Simulation summary

compound; symmetry; case; method; remark; result
ordered W0.5Mo0.5O3; P4/mmm, no. 123; P4/mmm order with 33% unlike pairs; PBE0; doubtful: it includes the strain energy of another functional's geometry; energy relative to the Fm-3m ordering 0.041 meV/atom
ordered Sc0.5Al0.5N; P3m1, no. 156; -; GW (G0W0 from PBE); -; calculated Eg (direct) 4.365 eV
TaSbO5; Pm, no. 6; -; PBEsol; without LO-TO splitting; maximum zone-center phonon frequency (no LO-TO splitting) 870 1/cm
CrPSe4; -; 2D form, +1.5% biaxial strain in its plane; HSE06; -; calculated band gap 1.2 eV